DFT results

rMS-RPBEl run on chalcopyrite CdGeAs₂, In_Cd defect, 1 out of 10 (remark: doubtful: it includes the strain energy of another functional's geometry) finished: substitution energy = 0.38 eV
DFT (r2SCAN) run on Ca₄Cu [Cc], Zn_Cu defect, 1 out of 6 finished: substitution energy = -0.44 eV
optPBE-vdW run on MgY₂ [P4/mmm], Zr_Y defect (13-fold site), 1 out of 16 finished: substitution energy = 0.48 eV
DFT (r2SCAN) run on Mg₂YPt₉ [P4/mmm], Cd_Mg defect, 1 out of 4 finished: substitution energy = 1.55 eV
DFT (PBEsol) run on PdAuNiSn₂ [P3m1], Bi_Sn defect (next to 3 Ni and 3 Pd), 1 out of 12 finished: substitution energy = 0.89 eV
MS-B86bl run on PbSnSe₂ [P1̄], Bi_Se defect (next to 2 Pb and 4 Sn), 1 out of 12 (remark: doubtful: it includes the strain energy of another functional's geometry) finished: substitution energy = 1.39 eV
PET-OMAD-S (machine-learned potential) run on Pb3S2Se [P4/mmm], Sn substituting for Pb (next to 5 S and 1 Se), 1 in 12 finished: substitution energy = 0.17 eV
SevenNet-l3i5 (machine-learned potential) run on BiSb2GaTe6 [P1], Se substituting for Te (site 2 of 6), 1 in 18 (remark: doubtful: it includes the strain energy of another functional's geometry) finished: substitution energy = -0.46 eV
SevenNet-0 (machine-learned potential) run on hexagonal Ge2Bi2Te5 [P-3m1], P substituting for Te (next to 3 Bi and 3 Ge), 1 in 20 (remark: doubtful: it includes the strain energy of another functional's geometry) finished: substitution energy = 0.86 eV
DFT (PBEsol) run on Sr5Pt2Sn [Fmmm], Ag substituting for Pt, 1 in 8 finished: substitution energy = 1.30 eV
DFT (PBEsol) run on Au5Ag2In6Sb2 [P1], Sn substituting for In (site 4 of 6), 1 in 12 finished: substitution energy = 0.11 eV
DFT (r2SCAN) run on Mg₄Sc₅Al [P4/mmm], Cd_Mg defect (14-fold site), 1 out of 16 finished: substitution energy = -0.58 eV
AM05 run on ScAg2Sb [P4/mmm], Ta substituting for Sc, 1 in 8 (remark: doubtful: it includes the strain energy of another functional's geometry) finished: substitution energy = 2.38 eV
DFT (PBEsol) run on Pt₂CuS₄ [P2/m], Cd_Cu defect, 1 out of 4 finished: substitution energy = 0.17 eV
DFT (PBEsol) run on Cu2HgGeS3Se [Cm], I substituting for Se, 1 in 4 (remark: doubtful) finished: substitution energy = 0.77 eV
DFT (r2SCAN) run on In₂Ga₂P₃Sb [Pm], Se_Sb defect, 1 out of 4 (remark: doubtful) finished: substitution energy = -1.21 eV